Calculated properties

1. InLiO (P4/mmm): PBEsol electronic DOS in a window of about ±0.2 eV centered on the Fermi energy 0.162 states/eV per atom, average electron speed at the Fermi level 7.453 10⁵ m/s
2. BaMnPbSb (Imm2): PBEsol N(EF) 0.696 states/eV per atom, maximum site-projected spin moment 3.733 μ_B
3. GaAlN2 (Pmc21): r2SCAN (remark: doubtful: it includes the strain energy of another functional's geometry) ΔE relative to the Pm configuration 2.815 meV per atom
4. MoPb2 (I4/mmm): PBEsol volumetric mass density 13.13 g/cm^3, nearest-neighbor distance averaged over all atoms 2.980 Å, cell length a 3.639 Å, lattice parameter c 9.750 Å, ⟨d⟩ from the Pb site to its 10 NNs 3.102 Å